{"compound": "hexagonal NiP₂Ta", "space_group": "P6₃/mmc", "method": "DFT (r2SCAN)", "ΔHf [eV/atom]": -0.8}
{"compound": "CaPtRh2O6", "space_group": "Cmcm", "method": "DFT (r2SCAN)", "atomic volume [Å^3/atom]": 13}
{"compound": "double perovskite LiO₆ReSr₂", "space_group": "I4/m", "method": "hybrid DFT (HSE06)", "computed band gap [eV]": 3.3}
{"compound": "K2Dy3O(BO3)3", "space_group": "Cm", "system": "temperature: 300", "method": "PET-OMat, anharmonic (SCPH), on a structure that the potential relaxed and DFT didn't", "anharmonicity score at 300 K for classical nuclei from SCPH with an ML potential": 0.22}
{"compound": "orthorhombic Cl₄Cu₃Rb", "space_group": "I222", "method": "r2SCAN+rVV10", "mass density [g/cm3]": 3.67, "signed distance to the hull of all other phases (positive above) [meV per atom]": 49, "cohesive energy per atom [eV/atom]": 3.33}
{"compound": "ZrNb2O6F2", "space_group": "Cmm2", "method": "r2SCAN, of the electrons alone, at long wavelengths", "refractive index": 1.969, "refractive index anisotropy (Δn)": 0.214}
{"compound": "orthorhombic AsGePZn", "space_group": "Pmc2₁", "method": "hybrid DFT (HSE06)", "net spin moment [μB/atom]": 0.0}
{"compound": "monoclinic LiN₃Zr₂", "space_group": "C2/m", "method": "DFT (r2SCAN)", "remark": "without LO-TO splitting", "maximum zone-center phonon frequency (no LO-TO splitting) [cm-1]": 665}
{"compound": "orthorhombic Ba₂CuN₂Rh", "space_group": "Pmmm", "method": "phonons alone in PBEsol, at 300 K", "electron mean free path at 300 K [nm]": 13.2}
{"compound": "monoclinic Cr₃Rb₂Se₄", "space_group": "Cm", "method": "r2SCAN+rVV10", "atomic volume [Å^3/atom]": 27}
{"compound": "monoclinic ordered Li₃Ge₀.₅Si₀.₅", "space_group": "P2₁/m", "method": "r2SCAN+rVV10", "atomic volume [Å^3/atom]": 15}
{"compound": "tetragonal Al₃Ir₄Mg", "space_group": "P4/mmm", "method": "DFT-PBEsol", "resistivity of a square wire of width 8 nm at 300 K [micro-ohm cm]": 13.6}
{"compound": "LiGeBO4", "space_group": "R-3", "method": "r2SCAN+rVV10", "computed band gap [eV]": 4.5}
{"compound": "trigonal Pt₃S₁₂Ti₂Zr", "space_group": "P-31m", "method": "r2SCAN+rVV10", "atomic volume [Å^3/atom]": 20}
{"compound": "monoclinic PdS₄Zr₂", "space_group": "Cm", "method": "DFT (r2SCAN)", "conduction-band effective mass [mₑ]": 0.84}
{"compound": "orthorhombic In₃Ti", "space_group": "Cmmm", "method": "DFT (r2SCAN)", "ΔHf [eV/atom]": -0.2}